{"formula": "gas-phase dissociative ionization e⁻ + SiMe(NEt2) → Si(NEt2)⁺ + CH3 + 2 e⁻", "xc": "B2GP-PLYP-D3(BJ)//ωB97X-D3(BJ)", "remark": "not checked against measurements", "thermochemical threshold energy at 0 K [eV]": 9.04}
{"formula": "gas-phase dissociative electron attachment e⁻ + Sb(SiMe3)2 → Sb(SiMe3) + SiMe3⁻", "xc": "CCSD(T)//ωB97X-D3(BJ)", "remark": "not checked against measurements", "thermochemical threshold energy at 0 K [eV]": 1.56}